First-principles data

- MnCo10B3 [Fm-3m]: r2SCAN+SOC spin magnetisation 1.46 T
- HfFe$_{4}$Cu [F$\bar{4}$3m]: r2SCAN+SOC spin magnetisation 1.31 T
- TiCrRuAl [F$\bar{4}$3m]: r2SCAN+SOC spin magnetisation 0.62 T
- Ca$_{3}$EuBr$_{8}$ [R$\bar{3}$m]: r2SCAN+SOC spin magnetisation 0.21 T